First-principles data

SiH2S [Pmmn]
functional: r2SCAN+rVV10
energy separation between the two highest valence bands: 0.20 eV

BaCdAsF [P4/nmm]
functional: DFT (r2SCAN)
energy separation between the two highest valence bands: 0.00 eV

monoclinic Br5 Li1 Th1 [C2/c, no. 15]
functional: r2SCAN+rVV10
energy separation between the two highest valence bands: 0.00 eV

rhombohedral Cu3 Nb1 S1 Se3 [R3m, no. 160]
functional: DFT (r2SCAN)
energy separation between the two highest valence bands: 0.02 eV

cubic S4 Sr1 Y2 [Fd-3m, no. 227]
functional: r2SCAN+rVV10
energy separation between the two highest valence bands: 0.00 eV

cubic Fr2 I6 La1 Tl1 [Fm-3m, no. 225]
functional: r2SCAN+rVV10
energy separation between the two highest valence bands: 0.70 eV

hexagonal Cs2 K1 Sb1 [P63/mmc, no. 194]
functional: r2SCAN+rVV10
energy separation between the two highest valence bands: 0.00 eV

monoclinic Cl6 Er1 Na3 [P21/c, no. 14]
functional: r2SCAN+rVV10
energy separation between the two highest valence bands: 0.00 eV

Sr2CuAgAs2 [P-6m2]
functional: DFT (r2SCAN)
energy separation between the two highest valence bands: 0.00 eV

K2CdGeTe4 [I-42m]
functional: r2SCAN+rVV10
energy separation between the two highest valence bands: 0.00 eV

triclinic Cl3 Rb1 S1 [P-1, no. 2]
functional: r2SCAN+rVV10
energy separation between the two highest valence bands: 0.26 eV

tetragonal CH3LaO7S [P43, no. 78]
functional: r2SCAN+rVV10
energy separation between the two highest valence bands: 0.02 eV